Simulation summary

AgBi3S6 (space group P-1) was studied in HISS, where its calculated band gap equals 0.0 eV.